Computed values

AuGa4S7 (space group Pmn21)
functional: r2SCAN+rVV10 shifted to the HSE06 gap
zero-frequency electronic refractive index: 3.74
electronic contribution to the dielectric constant: 14.0
n(589 nm): 2.08
optical birefringence (λ → ∞): 2.881
Δn(589 nm): 0.726
energy at which direct absorption first reaches 1 per micrometre: 0.64 eV

Nb6MnAl (space group Pm-3)
functional: r2SCAN
net magnetic moment μ: 0.05 μB per atom